CaMn2P2 [I4/mmm] (no spin) was studied in SOGGA11 (remark: doubtful: it includes the strain energy of another functional's geometry), where its energy relative to the ferromagnetic start equals 55.34 meV per Mn atom.
Within LDA, Mn4SnSe8 [R-3m] (spins alternating (10-10) planes) (remark: doubtful: it includes the strain energy of another functional's geometry) is found to have an energy relative to the ferromagnetic start of 6.17 meV per Mn atom.
monoclinic Mg₂MnWO₆ [P2₁/c, monoclinic] (no spin) was studied in PBEsol, where its energy relative to the ferromagnetic start equals 998.6 meV per Mn atom.
Mn5Pt4Au [P4/mmm] (spins alternating (110) planes) was studied in HSE06 (remark: doubtful: it includes the strain energy of another functional's geometry), where its energy relative to the ferromagnetic start equals -96.39 meV per Mn atom.